r2SCAN on PBEsol geometries predicts that random vacancies on the Si sublattice of ZrSi (space group Cmcm) (concentration 12% on the silicon sublattice, 6.2 per 100 sites overall) has an electronic density of states at the Fermi energy, N(E_F) of 0.50 states/(eV atom).
LDA on PBEsol geometries predicts that randomly placed Al atoms on Ru sites in RuAl (space group Pm-3m) (2.8 per 100 lattice sites, or 6% of the Ru sites) has an electronic density of states at the Fermi energy, N(E_F) of 0.71 states/(eV atom).
PBEsol gives silicon atoms randomly occupying vanadium lattice sites in VSi2 (space group P6222) (concentration 10% on the vanadium sublattice, 3.2 per 100 sites overall) an electronic density of states at the Fermi energy, N(E_F) of 0.53 states/(eV atom).
PBEsol on rescaled r2SCAN geometries gives a freestanding 0.94-nm-diameter nanowire oriented along the [110] direction of NiAl (space group Pm-3m) (24 atoms per unit cell, composition Al12Ni12) an electronic density of states at the Fermi energy, N(E_F) of 0.543 states/(eV atom).